DFT results

crystal  space group  system  functional  theoretical bandgap [eV]  expt.
monoclinic HfTiO4  Pc  +1% (001) biaxial strain, out-of-plane dimension fixed  DFT (PBE)  2.77  HfTiO4 (orthorhombic, Pbcn): optical gap = 3.42 eV (film, annealed, indirect allowed transition, XPS Hf:Ti 0.38:0.62, optical absorption)